Calculated properties

Fe2(PO4)3 (R-3c) / hybrid DFT (HSE06) / maximum magnitude of the atomic-sphere moment μ(Fe) 4.09 μB / maximum magnitude of the atomic-sphere moment μ(O) 0.29 μB
CaAuScS3 (Cmcm) / hybrid DFT (HSE06) / calculated band-gap energy 2.5 eV
calcium bismuth nitride Ca7Bi3N2 (Cmmm) / r²SCAN+rVV10 / real relative permittivity (n² − k²) at 633 nm 7.9 / ε_2 at 633 nm 3.0
sodium copper oxide Na3Cu2O4 (P21/c) / DFT (r2SCAN) / energy offset ΔE to the next same-spin valence band 0.00 eV
copper magnesium iron oxide Cu3MgFe2O8 (R-3m) / r²SCAN+U / saturation magnetization 0.41 T / DOS spin polarization at E_F 100 %
manganese phosphide Mn3P4 (C2/m) / DFT (r2SCAN) / g(E_F) 0.31 per eV per atom
lanthanum nickel ruthenium antimonide La2Ni3RuSb4 (P-4m2) / DFT (r2SCAN) / bulk modulus K 108 GPa
Au-Ni-Al compound Au2NiAl (P4/mmm) / DFT (r2SCAN) / EFG tensor eigenvalue V_zz for Ni -1.80 ×10²¹ V/m² / Ni quadrupolar asymmetry parameter η_Q 0.00 / Ni quadrupolar coupling constant C_Q (absolute value) 7.06 MHz / Ni NQR frequency ν_NQR (highest line) 3.53 MHz / EFG tensor eigenvalue V_zz for Al 0.67 ×10²¹ V/m² / Al quadrupolar asymmetry parameter η_Q 0.00